Q: What does r2SCAN meta-GGA give for hexagonal MgMo2N3 in P63/mmc, hexagonal?
A: The average volume per atom is 9.9 Å³ per atom.

Q: What does r2SCAN meta-GGA give for orthorhombic NaLuF4 in Pnma, orthorhombic?
A: The average volume per atom is 11.7 Å³ per atom.

Task: estimate the r2SCAN meta-GGA result for rhombohedral Sc7O6N in R-3, rhombohedral.
Answer: average volume per atom 11.1 Å³ per atom

Q: What does r2SCAN meta-GGA give for trigonal Y3Te2Se in P-3m1, trigonal?
A: The average volume per atom is 27.4 Å³ per atom.

Task: estimate the r2SCAN meta-GGA result for orthorhombic Cu2Ag6Zn3Si2 in Cmmm, orthorhombic.
Answer: average volume per atom 15.2 Å³ per atom

Q: What does HSE06 hybrid DFT give for cubic Ra2AuP in Fm-3m, cubic?
A: The average volume per atom is 33.0 Å³ per atom.

Task: estimate the r2SCAN meta-GGA result for rhombohedral TiGeF6 in R3, rhombohedral.
Answer: average volume per atom 15.8 Å³ per atom

Q: What does r2SCAN+rVV10 give for tetragonal AuBSe2 in I-42d, tetragonal?
A: The average volume per atom is 18.7 Å³ per atom.

Q: What does r2SCAN meta-GGA give for tetragonal SbPO4 in I41/amd, tetragonal?
A: The average volume per atom is 12.5 Å³ per atom.

Task: estimate the rev-vdW-DF2 result for triclinic ZrMo8O26 in P-1, triclinic.
Answer: average volume per atom 14.3 Å³ per atom

Q: What does r2SCAN meta-GGA give for rhombohedral Fe3CoGe4 in R3, rhombohedral?
A: The average volume per atom is 12.7 Å³ per atom.

Q: What does r2SCAN meta-GGA give for cubic LiCu3 in Pm-3m, cubic?
A: The average volume per atom is 11.5 Å³ per atom.

Q: What does r2SCAN meta-GGA give for Ti3ReO8 in P2/m?
A: The average volume per atom is 10.6 Å³ per atom.

Q: What does r2SCAN meta-GGA give for orthorhombic CuMn2Te3 in Imm2, orthorhombic?
A: The average volume per atom is 29.0 Å³ per atom.

Q: What does r2SCAN meta-GGA give for YSb3Se6 in P21/m?
A: The average volume per atom is 28.8 Å³ per atom.

Task: estimate the r2SCAN+rVV10 result for Li4In3AlSi4 in P-43m.
Answer: average volume per atom 19.2 Å³ per atom

Q: What does r2SCAN meta-GGA give for orthorhombic NaAl4W3Re4O27 in Pmc21, orthorhombic?
A: The average volume per atom is 12.9 Å³ per atom.

Q: What does r2SCAN meta-GGA give for orthorhombic IrAl4 in Cmmm, orthorhombic?
A: The average volume per atom is 16.3 Å³ per atom.

Task: estimate the r2SCAN meta-GGA result for Ni4GeSi7 in P-43m.
Answer: average volume per atom 13.3 Å³ per atom

Q: What does HSE06 hybrid DFT give for cubic Ra2Pb in Fm-3m, cubic?
A: The average volume per atom is 55.7 Å³ per atom.

Q: What does r2SCAN meta-GGA give for orthorhombic ordered Na1.5Li1.5As in Cmce, orthorhombic?
A: The average volume per atom is 20.2 Å³ per atom.

Q: What does r2SCAN+U give for triclinic Ag2CuO4 in P-1, triclinic?
A: The average volume per atom is 13.7 Å³ per atom.

Q: What does r2SCAN meta-GGA give for HoCo3O6 in C2/m?
A: The average volume per atom is 10.6 Å³ per atom.

Q: What does PBE0 give for ScHf2TaO8 in Immm?
A: The average volume per atom is 12.2 Å³ per atom.